Simulation summary

formula & symmetry & case & theory & adsorption energy of whole H2S in r2SCAN [eV] \\
\hline
GaPt$_{2}$Si$_{2}$ & P6$_{3}$/mmc & (0001) surface & r²SCAN & -0.27 \\
Zn$_{2}$Pd$_{2}$Sr$_{3}$P$_{4}$ & P-3m1 & (0001) surface & r²SCAN & -0.39 \\
Pd$_{3}$Gd & Pm-3m & (111) surface & r²SCAN & -0.76 \\
RuNiNd & Imma & (011) surface & r²SCAN & -1.20 \\
K2Pd3P2 & P21/c & (011) surface & r²SCAN & -0.64 \\
Co4Pt & I4/m & (121) surface & r²SCAN & -0.65 \\
Pd$_{5}$Mn$_{3}$ & Cmmm & (221) surface & r²SCAN & -0.46 \\
GaPt$_{3}$La$_{2}$Si$_{4}$ & P-4m2 & (100) surface & r²SCAN & -0.55 \\
ScNiB4 & Pbam & (211) surface & r²SCAN & -0.72 \\
TmPdGa$_5$(112) surface & P4/mmm & - & r²SCAN & -0.63 \\
Pb$_{5}$S$_{2}$Br$_{6}$ & C2/m & (201) surface & r²SCAN & -0.37 \\
Tm2Pd3In & P-3m1 & (11-20) surface & r²SCAN & -0.78 \\
BiPdCe & F-43m & (100) surface & r²SCAN & -0.59 \\
Pd$_{9}$Ca$_{2}$Ge$_{3}$ & C2/c & (10-1) surface & r²SCAN & -0.79 \\
Ce2PdGa7 & P4mm & (112) surface & r²SCAN & -0.64 \\
GaPd$_{2}$Dy & Pnma & (101) surface & r²SCAN & -0.87 \\